Simulation summary

tetragonal Ta5WSn2 (space group No. 115)
functional: HSE06
remark: doubtful: it includes the strain energy of another functional's geometry
mixing energy relative to W3Sn and Ta3Sn in the Pm-3n structure: -45.98 meV/atom